BiSbTe3, Hg atom occupying a Sb lattice site in a sheet, 1-in-4 replacement
functional: PBEsol
theoretical widest gap near the Fermi level: 0.777 eV
theoretical gap between filled and empty levels: 0.000 eV